DFT results

Formula	Symmetry	System	Functional	Substitutional energy [eV]
AgIn3Sn2S8	R3m	Br substituting for S (next to 1 Ag, 2 In and 1 Sn), 1 in 16	r2SCAN+rVV10	-0.54